Q: What does PBEsol + Kubo-Greenwood give for Pd randomly substituted for Ni in nickel monosilicide (Pnma) (12.0 per 100 lattice sites, or 24% of the Ni sites, atoms at rest, averaged over directions) (remark: the extrapolation to zero broadening is over 20% unsure)?
A: The residual resistivity ρ_0 is 10.4 μΩ-cm and the ratio of residual resistivity ρ_0 to defect content is 0.87 μΩ cm per % of sites.

Q: What does r2SCAN + Kubo-Greenwood on PBEsol geometries give for Zn randomly substituted for Mo in molybdenum (Im-3m) (6.0 per 100 lattice sites, atoms at rest, averaged over directions)?
A: The residual resistivity ρ_0 is 36.8 μΩ-cm and the ratio of residual resistivity ρ_0 to defect content is 6.1 μΩ cm per % of sites.

Task: estimate the LDA + Kubo-Greenwood on PBEsol geometries result for In randomly substituted for Al in scandium trialuminide (Pm-3m) (25.0 per 100 lattice sites, or 33% of the Al sites, atoms at rest, averaged over directions) (remark: over 15% unsure, as the sampled cells differ).
Answer: residual resistivity ρ_0 12.9 μΩ-cm and ratio of residual resistivity ρ_0 to defect content 0.52 μΩ cm per % of sites

Q: What does PBEsol + Kubo-Greenwood give for anti-site disordering in dihafnium silicide (I4/mcm) (long-range order parameter 0.74, where 1 is ordered and 0 random, atoms at rest, averaged over directions) (remark: not checked against measurements)?
A: The residual resistivity ρ_0 is 181 μΩ-cm.